Q: What does B3LYP-D4/C-PCM give for Si-O bond breaking by HF$_2$⁻ in the water-solvated Si(CH$_3$)(OH)$_2$-OH cluster model of a low-permittivity organosilicate (extra explicit waters: 3, etchant: 1 M, mechanism: associative) (remark: this method missed its lab check)?
A: The free energy difference at 25 °C between the two points that fix the ωB97M-V barrier (upper minus lower) is 71.2 kJ/mol.

Q: What does LAK + defect scattering theory give for Cu on W's site in W [Im-3m] (remark: spin-orbit coupling would change it)?
A: The dρ_0/dc (c → 0) is 14.3 μΩ cm per at.%.

Task: estimate the ωB97M-V/C-PCM//B3LYP-D4 result for the aqueous cleavage of the Zn-O bond of Zn(OH)(H2O)2-OIn(OH)2(H2O) (a cluster model of an oxide of In, Ga, Zn or Sn, such as IGZO or ITO) by acid hydrolysis with H3O⁺ (microsolvated by 3 additional H2O, c(etchant) = 1 mol/L, bond hydrolysis) (remark: this method missed its lab check; the metal has fewer neighbors than in many solids, so may react far more easily than its film; the metal may hold too few waters; ωB97M-V's barriers on metals are below measured ones; forms with a further bridge, which can be much lower, were left out).
Answer: largest free energy barrier at 25 °C measured from the reactants or any preceding minimum 34.3 kJ/mol and log10(k$_{Eyring}$/s⁻¹) per bond at 25 °C with 1 mol/L etchant 6.8

Q: What does RPBE give for Sn on Fe's site in bcc Fe [Im-3m] (remark: this method missed its lab check)?
A: The elastic dipole P, with P$_{ij}$ = P δ$_{ij}$ (positive for expansion of the host) is 13.2 eV.

Task: estimate the ωB97M-V//r2SCAN+rVV10 with a CCSD(T) cluster correction result for the reaction Si-H* + SiHCl3 → Si-Cl* + SiH2Cl2 on Si(110):H with one Si–H bond per top-layer atom (slab cell with a surface area of 1.25 nm²) (remark: r2SCAN+rVV10 missed its lab check on barriers).
Answer: E$_{TS}$ − E(separated reactants) 1.82 eV

Q: What does LAK on r2SCAN geometries give for an O atom (bonded to 3 Ga; 3.86 Å from the defect) at interstitial H (charge -1; as H on metal; nearest metals In at 1.8 Å, Zn at 2.2 Å, Zn at 2.9 Å, Zn at 2.9 Å and Ga at 3.1 Å) in a-In–Ga–Zn–O with cation ratio In:Ga:Zn = 1:3:2 (remark: such values missed their lab check; a learned potential made the glass; usually not the lowest form at this charge; includes a lasting rearrangement of the glass)?
A: The ¹⁷O quadrupole coupling constant (C_Q) is 4.40 MHz.

Q: What does r2SCAN on HSE06 geometries give for a N$_\text{O}$ center in rutile germanium oxide [P4$_2$/mnm] (charge 0, spin 1/2, about C2v symmetry, nucleus: Ge with 5 O at 1.88 to 1.89 Å and 1 N at 1.93 Å, 1.93 Å from the atom with the most spin)?
A: The ⁷³Ge NQCC (eQV_zz/h) is -14.8 MHz and the integrated spin magnetization in the atom's Voronoi volume is -0.008 electrons.

Q: What does r2SCAN ΔSCF give for N on O's site next to Si on Zr's site in monoclinic ZrO2 [P21/c] (charge +3, on the O site with 3 Zr at 2.05 to 2.16 Å, atom: N with 2 O at 1.41 to 1.45 Å, 1 Si at 1.82 Å and 1 Zr at 2.57 Å, part of the defect) (remark: such values missed their lab check)?
A: The N 1s BE shift referenced to the nitrogen-on-oxygen defect with charge -1 is 6.66 eV, the N 1s initial-state CLS vs. N_O (q = -1) is 5.87 eV and the final-state component of the N 1s CLS (vs. N_O with q = -1) is 0.79 eV.

Q: What does r2SCAN+rVV10//rev-vdW-DF2 give for an adlayer of AlF on Mo(321) (1.11 nm² cell) (remark: not checked against measurements)?
A: The integral adsorption energy per adsorbate at 0.9 nm⁻² (negative if bound) is -3.59 eV, the integral adsorption energy per adsorbate at 5.4 nm⁻² (negative if bound) is -3.85 eV, the integral adsorption energy per adsorbate at 10.8 nm⁻² (negative if bound) is -3.75 eV, the integral adsorption energy per adsorbate at 12.6 nm⁻² (negative if bound) is -3.62 eV, the integral adsorption energy per adsorbate at 14.4 nm⁻² (negative if bound) is -3.55 eV and the integral adsorption energy per adsorbate at 16.2 nm⁻² (negative if bound) is -3.52 eV.

Q: What does DFT-r2SCAN give for polar orthorhombic (Pca21) Hf0.5Zr0.5O2 with Ti on 3.12% of the cation sites (stress-free, one quasi-random Zr16Hf15TiO64 cell, uniform polarization reversal with the polar and spacer layers swapping roles) (remark: not checked against measurements; another path to the same state is lower)?
A: The switching barrier E$_b$ is 60.6 meV per formula unit.

Task: estimate the HSE06 ΔSCF result for an Al atom (bonded to 4 O at 1.69 to 1.83 Å; 5.2 Å into the amorphous Al2O3 from the interface) in a stack of bilayer of a-HfO$_2$ on top of a-Al$_2$O$_3$ (remark: atoms' shifts narrowly missed their lab check; one small model of the interface; the frozen core made Al's shifts 12% off in test molecules).
Answer: Al 2p binding energy shift relative to the average inside the amorphous Al$_2$O$_3$ 0.25 eV

Task: estimate the r2SCAN+rVV10 result for the (010) 180° domain wall in orthorhombic Pca21 HfO$_2$ (tetragonal mode not reversed, polar layers unshifted, strain ⊥ P: 0% along a, -3% along b) (remark: not checked against measurements).
Answer: σ$_{DW}$ 515.4 mJ/m², areal energy barrier for the whole domain wall to move by one step, oxygen not leaving its cation tetrahedron 101.8 mJ/m², zero-barrier field for whole-wall motion (T = 0 K, oxygen remaining in its tetrahedral cation cage) 5.2 MV/cm, polarization jump across the domain wall, O kept within its cation tetrahedron 118.8 μC cm⁻² and wall-normal expansion 12 pm

Q: What does scalar-relativistic CCSD(T) give for an isolated system of one neutral cobalt atom and one neutral mercury atom (lowest state found, impact parameter b = 0, vs. E$_{cm}$) (remark: not checked against measurements)?
A: The distance of closest approach r$_0$ at E = 1 eV is 2.211 angstrom, the distance of closest approach r$_0$ at E = 3 eV is 1.961 angstrom and the distance of closest approach r$_0$ at E = 10 eV is 1.688 angstrom.

Task: estimate the transition-state theory on rev-vdW-DF2//r2SCAN+rVV10 result for the reaction HfCl4 → HfCl3* + Cl* on Ru(0001) surface covered by a quarter monolayer of oxygen on hcp sites in a (2×2) pattern (1.01 nm² surface unit cell, gas-phase pressure of 10 Pa) (remark: this method missed its lab check on sticking probabilities; the product can fall back, so it assumes a further step that takes 1 s).
Answer: log₁₀ of the net reaction rate per surface site (s⁻¹) at 150 °C, side reactions ignored 0.0, log₁₀ of the net reaction rate per surface site (s⁻¹) at 250 °C, side reactions ignored 0.0, log₁₀ of the net reaction rate per surface site (s⁻¹) at 350 °C, side reactions ignored 0.0 and log₁₀ of the net reaction rate per surface site (s⁻¹) at 450 °C, side reactions ignored 0.0

Task: estimate the HSE06+rVV10 on r2SCAN+rVV10 geometries result for single Cd atom on a pristine 2D InSe sheet, one monolayer thick and freestanding (adsorbed state, 64-atom supercell of the sheet).
Answer: HOMO energy referenced to vacuum at the atom-bearing face -5.60 eV and energy of the lowest unoccupied state referenced to the atom-side vacuum level -4.05 eV

Q: What does HSE06 on r2SCAN geometries give for a Zn atom (bonded to 4 O; 3.79 Å from the defect) at an O vacancy (charge +2; the missing O was bonded to 4 In; nearest metals In at 2.4 Å, In at 2.4 Å, In at 2.5 Å, In at 2.7 Å and Zn at 3.0 Å) in a-InZnO (In:Zn = 1:2) (remark: such values missed their lab check; a learned potential made the glass; the structure isn't a minimum in HSE06)?
A: The ⁶⁷Zn C_Q is -18.5 MHz.

Q: What does DFT-r2SCAN give for an In atom (bonded to 4 O and 1 H; to 5 O without the defect; 1.86 Å from the defect) at an O vacancy holding one H (charge +1; as H on metal; the missing O was bonded to 1 In and 2 Zn; nearest metals Zn at 1.8 Å, In at 2.2 Å, Zn at 2.9 Å, Ga at 3.1 Å and Ga at 3.2 Å) in a-InGaZnO$_4$ (low density, 5.24 g/cc) (remark: such values missed their lab check, which had only other elements; a learned potential made the glass)?
A: The ¹¹⁵In C_Q is 329 MHz and the EFG asymmetry parameter η is 0.36.

Task: estimate the rev-vdW-DF2 on r2SCAN+rVV10 geometries result for the reaction Si-O + HF → Si-F + H-O of one molecule with one Si-O bond in fluorinated silica glass (SiOF) at 7 at.% F (simulated as Si$_{36}$F$_8$O$_{68}$) (single typical site: bond length 1.62 Å, Si under attack with 4 O neighbors, departing O with 2 Si neighbors and a bond angle of 142°) (remark: barely checked against measurements; the glass is a bond-switching model; probably about 0.2 eV too low, to judge by coupled cluster on molecules).
Answer: transition-state energy relative to the gas-phase molecule and pristine glass 0.98 eV and E$_{TS}$ − E(lowest state of the molecule beside the bond) 1.42 eV

Task: estimate the RPBE//r2SCAN+rVV10 result for the reaction Al(CH3)* + 2 F* → Al vacancy + AlF2(CH3)(g) at a top Al atom (originally bonded to 5 F) on (01$\bar{1}$2) surface of α-AlF$_3$ at its pentacoordinate site (A = 1.92 nm² per surface cell) (remark: not checked against measurements; a state may be metastable).
Answer: energy required for desorption of the etch product 2.03 eV

Task: estimate the ωB97M(2)//PBE0-D3(BJ) result for the gas-phase reaction In(NEt2)3 + NH3 → In(NH2)(NEt2)2 + HNEt2 (remark: not checked against measurements).
Answer: enthalpy of reaction at 298 K -0.4 kJ/mol

Task: estimate the r2SCAN+rVV10 result for zinc- and hafnium-codoped wurtzite AlN, with 16.7% and 16.7% of cation sites occupied, respectively ((0001) film, +1% epitaxial strain, one Al$_{32}$Zn$_8$Hf$_8$N$_{48}$ SQS supercell).
Answer: effective coordination number (ECN) of Al 3.9, average length of bonds to Al 1.906 angstrom, effective coordination number (ECN) of Zn 3.9, average length of bonds to Zn 2.045 angstrom, effective coordination number (ECN) of Hf 4.0 and average length of bonds to Hf 2.051 angstrom

Q: What does r2SCAN+rVV10 give for one H2 molecule on free-standing graphene with a Stone-Wales defect (in its physisorption well)?
A: The center-of-mass height h$_{COM}$ measured from the sheet midplane is 3.36 angstrom, the lateral COM distance from the defect centre is 0.34 angstrom, the acute angle between the molecule's axis and the sheet's normal is 88 degrees, the Bader charge q of the molecule is 0.00 e, the min. r(H_mol···C_sheet) is 3.15 angstrom and the H-H bond length in the molecule is 0.743 Å.

Q: What does DFT-r2SCAN give for vacancy-compensated Mg-doped wurtzite Al$_{0.75}$Sc$_{0.25}$N (Mg on 6.25% of cation sites, vacancies on 2.08% of N sites) (stress-free, one Al$_{33}$Sc$_{12}$Mg$_3$N$_{47}$ SQS, most favourable unconstrained ferroelectric reversal path identified in a cell of 48 f.u.) (remark: not checked against measurements)?
A: The switching barrier E$_b$ is 63.9 meV per formula unit.

Q: What does TASK on r2SCAN geometries give for β-Ga2O3 (C2/m) with Cl on 1.67% of the O sites (9.5×10²⁰ cm⁻³) (periodic array of neutral dopants, site beside 3 Ga (1 of them tetrahedral), at the undoped r2SCAN lattice, no spin-orbit coupling) (remark: not checked against measurements)?
A: The Fermi energy referenced to the CBM (RBA, dopant-free host, same electron density) is 0.971 eV and the D(E$_F$) for rigid bands of the pure host at matched electron density is 1.8e+21 per eV per cm³.

Q: What does rev-vdW-DF2 give for Al(C$_2$H$_5$)Cl(ads) on RhAl(110) with Al/Rh termination (remark: this method missed its lab check)?
A: The formation energy ΔE$_f$ with respect to solid aluminum and gaseous CH$_4$, HCl and H$_2$ is -1.46 eV.

Task: estimate the DFT-r2SCAN result for scandium-doped wurtzite GaN (41.7% of cation sites) ((0001) film, +3% epitaxial strain, one Ga$_{28}$Sc$_{20}$N$_{48}$ SQS supercell) (remark: not checked against measurements).
Answer: √(C$_{33}$^D/ρ) 6.57 km/s

Q: What does PBEsol ΔSCF on r2SCAN+rVV10 geometries give for a surface Cu atom (bonded to 8 Cu, and to 2 C of the adsorbate; 0.1 Å above the adsorbate-free surface's top heavy atom; one of 2 alike) beside intact adsorbed pyridine on bare Cu(100) (coverage 0.99 per nm²) (remark: its lab check passed, but had no case like this)?
A: The binding energy E$_b$ of the copper 2p3/2 level with respect to the Fermi energy after calibration to one experimental line is 932.84 eV and the ΔE$_B$(Cu 2p3/2) relative to the substrate line is 0.02 eV.

Task: estimate the r2SCAN with HSE06 band edges result for a Na$_\text{Al}$ center in aluminium nitride (AlN) (remark: a further charge may be stable).
Answer: maximum stable charge state 0.00 e and lowest stable charge state -2 e

Q: What does r2SCAN-D4//PBE0-D3(BJ) give for the gas-phase reaction InMe2(OtBu) → InMe2 + OtBu (remark: not checked against measurements)?
A: The BDE_298 is 316.8 kJ/mol.

Task: estimate the harmonic transition-state theory on optB88-vdW//rev-vdW-DF2 result for *RuCl2(CO)3 → *RuCl2(CO)2 + *CO on the Al-terminated (100) facet of RuAl (remark: the same calculation in rev-vdW-DF2 missed its lab check on barriers; it probably has a faster way to split).
Answer: log10 of the forward rate constant in s⁻¹ at 200 °C 3.0, log10 of the forward rate constant in s⁻¹ at 300 °C 4.5, log10 of the forward rate constant in s⁻¹ at 400 °C 5.5, log10 of the reverse rate coefficient in s⁻¹ per surface site at 300 °C, for unit coverages of the reacting species 3.8 and log10 of the fraction of gas-phase collisions with the surface that lead to reaction at 300 °C 0.0

Task: estimate the HSE06 + Boltzmann transport with a constant mean free path result for ZrCu2Cd [Fm-3m] (r2SCAN structure) (remark: not checked against measurements).
Answer: transverse ordinary magnetoresistance Δρ/ρ$_0$ (three-axis mean, B × mean free path = 100 T·nm) 1.1 %, transverse ordinary magnetoresistance Δρ/ρ$_0$ (three-axis mean, B × mean free path = 1000 T·nm) 53 %, orbital contribution to the longitudinal magnetoresistance at Bλ = 100 T nm, averaged over x, y and z 0.22 % and orbital contribution to the longitudinal magnetoresistance at Bλ = 1000 T nm, averaged over x, y and z 4.3 %

Q: What does HSE06 on r2SCAN geometries give for an O atom (neighbours Ga at 1.84 Å (which has 4 O), Zn at 1.95 Å (3 O), In at 2.10 Å (5 O); 2.49 Å from the defect) at an O vacancy holding two H (charge +1; as two H on metals; the missing O was bonded to 4 Zn; nearest metals Zn at 1.8 Å, Zn at 1.9 Å, Zn at 1.9 Å, Zn at 2.1 Å and Ga at 3.5 Å) in a-In–Ga–Zn–O with cation ratio In:Ga:Zn = 5:1:6 (remark: a learned potential made the glass; the structure isn't a minimum in HSE06; this form is never the stable one in HSE06)?
A: The A$_{iso}$(¹⁷O) is -13.9 MHz, the ¹⁷O hyperfine coupling A$_{xx}$ (smallest-magnitude principal value) is -7.4 MHz, the ¹⁷O hyperfine principal value (intermediate in magnitude) is -7.4 MHz and the ¹⁷O HFC tensor principal value of greatest magnitude is -26.9 MHz.